Simulation summary

DFT-PBEsol predicts that a Zn-for-Cu substitution (next to 4 Al, 4 Cu and 3 Ir) in Ir3Cu4Al3 [P-1] (1 in 12) has a substitution energy of -0.1 eV.
DFT-PBEsol gives Er substituting for Ca in Ca2Ta2O7 [Fd-3m] (1 in 8) a substitution energy of -0.2 eV.
BEEF-vdW gives Sb substituting for Sn in La5AuSn2 [Pbam] (1 in 8) (remark: doubtful: it includes the strain energy of another functional's geometry) a substitution energy of -0.8 eV.
DFT-PBEsol predicts that a Sn-for-In substitution in Pt8In2P [Cmmm] (1 in 6) has a substitution energy of -0.1 eV.